First-principles data

Crystal & Symmetry & Method & Result \\
\hline
FeZr$_2$S$_4$ (iron zirconium sulfide) & Cm, #8 & DFT-r2SCAN & vibrational free energy (298 K) 4 meV/atom \\
MgMnSe$_2$ (magnesium manganese selenide) & R3m, #160 & r2SCAN+rVV10 & vibrational free energy (200 K) 6 meV/atom \\
MgCd$_4$Te$_5$ (magnesium cadmium telluride) & I$\bar{4}$m2, #119 & r2SCAN+rVV10 & vibrational free energy (50 K) 19 meV/atom; vibrational free energy (100 K) 11 meV/atom; vibrational free energy (200 K) -20 meV/atom; vibrational free energy (298 K) -62 meV/atom; vibrational free energy (600 K) -235 meV/atom; vibrational free energy (1000 K) -525 meV/atom \\
CdGa$_4$Sb$_4$S & R3m, #160 & r2SCAN+rVV10 & vibrational free energy (200 K) -1 meV/atom \\